Simulation summary

Hg5S4Se (R3m) by r2SCAN0 => calculated minimum direct band gap 0.820 eV
Cu2InGaO4 (P-3m1, no. 164) by GW (G0W0 from PBEsol) => calculated minimum direct band gap 1.983 eV
half-Heusler ZrPtGe (F-43m), on the lattice of TiPtGe by DFT-LDA => calculated minimum direct band gap 1.922 eV
Cs2TeCl6 (Fm-3m), at 1 GPa by HSEsol => calculated minimum direct band gap 3.444 eV